DFT results

Calculations on TaMo2S3Se3 (space group Cm) with rVV10 yield a calculated bandgap energy of 0.00 eV.
Calculations on double perovskite Sr₂CoNbO₆ (space group Fm3̄m) with r2SCAN yield a length of lattice vector a of 7.762 Å.
With HSE06, we obtain for the (010) monoclinic PtPd₄Bi surface (space group C2/m) (slab thickness = 8.5 Å) a work function φ of 4.78 eV.
Calculations on TaSi7C8 (space group R3m) with GFN1-xTB (tight binding) yield a near-Fermi-level density of states (DOS, window half-width ≈ 0.4 eV) of 0.155 states/eV per atom.
With EAM (force field), we obtain for TaPtNiCu (space group I-4m2) a volume per atom of 13.3 Å^3/atom.
Calculations on orthorhombic Sc₄Ag₂MgCu (space group Amm2) with PBEsol yield a near-Fermi-level density of states (DOS, window half-width ≈ 0.4 eV) of 0.948 states/eV per atom.
Calculations on a Sn-for-As substitution (SnAs) in a sheet of Co₂AsTe₂ (site fraction 1/7) with r²SCAN+SOC (remark: doubtful) yield a work function φ of 4.84 eV.
With PET-OMat-S (machine-learned potential), we obtain for orthorhombic LaRhSi₂ (space group Cmcm) a lowest ω_opt(Γ) (< 0 if imaginary) of 54.05 cm-1.
Calculations on a neutral missing Mn atom (VMn) (site 2 of 2) in tetragonal Na₂MnSiSe₄ (space group P4̄) (32-atom supercell, referenced to the pure elements) with PBEsol yield an E_f of 0.98 eV.
Calculations on a P-for-C substitution (PC) (next to 3 Hf and 3 Ti) in trigonal TiHf₂C₂N (space group P3m1) (site fraction 1/8) with r²SCAN+SOC yield a near-Fermi-level density of states (DOS, window half-width ≈ 0.4 eV) of 0.271 states/eV per atom.
Calculations on a neutral As antisite on the Ga site (AsGa) (site 2 of 8) in rhombohedral Ga₈P₅As₃ (space group R3m) (48-atom supercell, referenced to the pure elements) with r2SCAN yield an E_f of 2.69 eV.
With r2SCAN, we obtain for a (111) surface slab of TaRh₃ (thickness ~11 Å, Pd replacing the outermost Rh atoms) a work function φ of 5.08 eV.
Calculations on a neutral Zn antisite on the Hg site (ZnHg) (site 3 of 3) in monoclinic HgZnS₂ (space group Pm) (24-atom supercell, referenced to the pure elements) with PET-OMAD-S (machine-learned potential) yield an E_f of -1.32 eV.
Calculations on orthorhombic SnGe₃Se₃S (space group Amm2) with HSE06 yield a length of lattice vector a of 4.026 Å, a length of lattice vector b of 8.059 Å, a cell parameter along the c axis of 11.48 Å, a mass density of 5.398 g/cm^3, an average nearest-neighbor distance ⟨d_NN⟩ of 2.587 Å and a mean interatomic distance between sulfur and its 6 nearest neighbouring atoms of 2.836 Å.
With r2SCAN, we obtain for a (10-10) film of Nb2IrAl3 (about 9 Å thick (on the ordered crystal's own axes), with Co for the outermost Al) (remark: doubtful: the cell isn't fully relaxed) a work function φ of 4.11 eV.
Calculations on a neutral Se antisite on the S site (SeS) in monoclinic Sc₄PSe₂S (space group P2/m) (cell size N_atoms = 32) with rMS-RPBEl yield a near-Fermi-level density of states (DOS, window half-width ≈ 0.4 eV) of 0.439 states/eV per atom.